Calculated properties

YScAlN₃ (P3m1, No. 156) by PW91 => mean atomic volume 11.5 Å³/atom